Randomly placed Ru atoms on Si sites in RuSi (Pm-3m) (6.1 per 100 lattice sites, or 12% of the Si sites, atoms at rest, averaged over directions) was studied in LDA + Kubo-Greenwood on PBEsol geometries (remark: not checked against measurements), where its residual electrical resistivity equals 154 micro-ohm cm and its residual electrical resistivity normalized by defect concentration equals 25 μΩ cm per % of sites.
O-deficient, Al-doped monoclinic ZrO₂ (P21/c), 6.25% of cation sites holding Al and 1.56% of O sites empty for charge neutrality (-1% biaxial strain relative to the polar phase's (001) plane, lowest-energy orientation for this phase, one Zr₃₀Al₂O₆₃ SQS cell) was studied in HSE06 on r²SCAN+rVV10 geometries (remark: not checked against measurements), where its HOMO offset relative to the polar Pca2_1 film, with levels aligned at the anions equals -0.07 eV and its CBM relative to the polar Pca21 film's CBM, anion-aligned equals -0.04 eV.
Within HSE06, an O vacancy near the interface of SiO2 on Si(001) (model 2) (1.4 Å into the Si from interface 1, total charge 0, reaction: Si-Si + NH3 → Si-NH2 + H-Si) (remark: one path at one site in one model; the bonds that change differ from those named; may include a change elsewhere in the stack; not checked against measurements) is found to have a forward barrier height of 1.31 eV, an energy of the transition state relative to the final state of 0.84 eV and a reaction energy (negative = exothermic) of 0.47 eV.
V_O–2F complex near the interface of a-Al₂O₃ on a-InGaZnO₄ (distance from interface 1 into the amorphous InGaZnO₄: 1.5 Å) was studied in HSE06 (remark: one site in one model; a nearby site is lower; a lower state of another sort isn't counted; a lower structure may be missing; not checked against measurements), where its energy of reaction for passivation, atoms referenced to F₂ molecules, Fermi energy at midgap of a-InGaZnO₄ (negative = exothermic) equals -5.21 eV and its ΔE for passivation by 2 HF with H₂ released, negative if exothermic, E_F at mid-gap of a-InGaZnO₄ equals 0.60 eV.